Computed values

formula  space group  method  calculated band gap E_g [eV]
Zn2PdBa  R-3m, No. 166  r²SCAN+SOC  0.0